Simulation summary

- Au₂Cu₃InSn₆(101̄0) surface (P3̄m1, trigonal), 11.2 Å thick film: WC density of states within about 0.2 eV of the Fermi level 0.412 states/eV per atom
- HfTiVSe₆ (Cm, monoclinic): vdW-DF-cx density of states within about 0.2 eV of the Fermi level 0.544 states/eV per atom, spin polarisation near the Fermi level 76.30 %, largest spin moment on one atom 1.319 μB